{"formula": "carbon", "sg": "#227", "case": "under a constant hydrostatic pressure of 8 GPa, in shear on (111) along [11-2], other stresses relaxed, stress and strain counted from the hydrostatic state", "xc": "PBEsol", "remark": "not checked against measurements", "ideal shear strength (first peak of the true stress) [GPa]": 94.7, "engineering shear strain at the peak stress [%]": 31.5}
{"formula": "NiAl", "sg": "Pm-3m", "case": "in shear on (110) along [1-11], other stresses relaxed", "xc": "RPBE", "remark": "the same calculation in r2SCAN missed its lab check", "ideal shear strength (first peak of the true stress) [GPa]": 8.10}
{"formula": "TaN", "sg": "P-6m2", "case": "WC-type structure, under a constant hydrostatic tension of 2 GPa, in shear on (0001) along [1-100], other stresses relaxed, stress and strain counted from the hydrostatic state", "xc": "RPBE", "remark": "not checked against measurements", "ideal shear strength (first peak of the true stress) [GPa]": 24.1, "engineering shear strain at the peak stress [%]": 15.1}
{"formula": "GaAs", "sg": "F-43m", "case": "ordered alloy with Zn on 1 of 8 Ga sites, neutral Ga7ZnAs8 cell of symmetry F-43m, in shear on (111) along [11-2], other stresses relaxed", "xc": "r2SCAN", "remark": "not checked against measurements; earlier instabilities weren't tested", "ideal shear strength (first peak of the true stress) [GPa]": 6.13, "engineering shear strain at the peak stress [%]": 38.5, "change in the ideal shear strength from the pure host's [%]": -3.5}
{"formula": "aluminum nitride", "sg": "#186", "case": "ordered alloy with Y on 1 of 2 Al sites, wurtzite structure, neutral AlYN2 cell of symmetry P3m1, Y fills whole (0001) planes, in shear on (10-10) along [-12-10], other stresses relaxed", "xc": "r2SCAN", "remark": "not checked against measurements; earlier instabilities weren't tested", "ideal shear strength (first peak of the true stress) [GPa]": 5.44, "engineering shear strain at the peak stress [%]": 15.7, "change in the ideal shear strength from the pure host's [%]": -72.7}
{"formula": "germanium", "sg": "#227", "case": "in shear on (111) along [1-10], other stresses relaxed", "xc": "PBEsol", "remark": "the same calculation in r2SCAN missed its lab check", "ideal shear strength (first peak of the true stress) [GPa]": 5.52}
{"formula": "alumina", "sg": "#167", "case": "corundum-type structure, in shear on (11-20) along [1-100], other stresses relaxed", "xc": "r2SCAN", "remark": "this method missed its lab check; in r2SCAN an instability sets in before the peak", "ideal shear strength (first peak of the true stress) [GPa]": 20.5, "ratio of the ideal strength to the shear modulus": 0.122}
{"formula": "silicon", "sg": "#227", "case": "ordered alloy with B on 1 of 8 Si sites, neutral Si7B cell of symmetry P-43m, in shear on (111) along [11-2], other stresses relaxed", "xc": "PBEsol", "remark": "not checked against measurements; earlier instabilities weren't tested", "ideal shear strength (first peak of the true stress) [GPa]": 7.22, "engineering shear strain at the peak stress [%]": 30.3, "change in the ideal shear strength from the pure host's [%]": 7.8}
{"formula": "gallium nitride", "sg": "#186", "case": "wurtzite structure, in shear on (10-10) along [-12-10], other stresses relaxed", "xc": "HSE06 on r2SCAN geometries", "remark": "the same calculation in r2SCAN missed its lab check", "ideal shear strength (estimated at r2SCAN's peak strain) [GPa]": 21.0}
{"formula": "tungsten", "sg": "#229", "case": "in shear on (110) along [001], other stresses relaxed", "xc": "RPBE", "remark": "the same calculation in r2SCAN missed its lab check", "ideal shear strength (first peak of the true stress) [GPa]": 27.2}
{"formula": "molybdenum disilicide", "sg": "#139", "case": "C11b structure, under a constant hydrostatic tension of 2 GPa, in shear on (110) along [1-11], other stresses relaxed, stress and strain counted from the hydrostatic state", "xc": "r2SCAN", "remark": "not checked against measurements", "ideal shear strength (first peak of the true stress) [GPa]": 30.5, "engineering shear strain at the peak stress [%]": 24.5}